Calculated properties

Calculations on *BH3 → *BH2 + *H on (CH3)3CN*-precovered Mo(110), 1.7 (CH3)3CN* nm⁻² (1.75 nm² of surface per periodic cell) with RPBE//rev-vdW-DF2 (remark: any barrier to entering the layer is left out) yield an energy of the activated complex relative to the reactant in the gas phase of -2.13 eV. Calculations on the reaction Ru(EtCp)2* → Ru(cyclo[C(CHCH3)CHCHCHCH])(EtCp)* + H* on Ru(0001) precovered with 7.5 O per nm² (1.59 nm² of surface per periodic cell) with RPBE//rev-vdW-DF2 (remark: the barrier may be too high, as the path starts above the reactants' lowest state; any barrier to entering the layer is left out) yield an energy of the activated complex relative to the reactant in the gas phase of 1.76 eV.